Task: estimate the r2SCAN's bands fitted to HSE06's (with spin-orbit coupling) result for SnKGeH (space group P3m1) (temperature: 300, bands: hse06, carriers: electrons, doping: 19).
Answer: band gap of the bands used, in HSE06 with spin-orbit coupling 0.85 eV

Task: estimate the r2SCAN's bands fitted to HSE06's (with spin-orbit coupling) result for AlPN2 (space group Cc) (temperature: 300, bands: hse06, carriers: holes, doping: 19).
Answer: band gap of the bands used, in HSE06 with spin-orbit coupling 3.15 eV

Task: estimate the r2SCAN's bands fitted to HSE06's (with spin-orbit coupling) result for PbSn$_{11}$N$_{16}$ (space group P-4m2) (temperature: 300, bands: hse06, carriers: electrons, doping: 19).
Answer: band gap of the bands used, in HSE06 with spin-orbit coupling 1.39 eV

Task: estimate the r2SCAN's bands fitted to HSE06's (with spin-orbit coupling) result for Al<sub>4</sub>O<sub>9</sub>B<sub>2</sub> (space group Cmc2<sub>1</sub>) (temperature: 300, bands: hse06, carriers: holes, doping: 19).
Answer: band gap of the bands used, in HSE06 with spin-orbit coupling 7.19 eV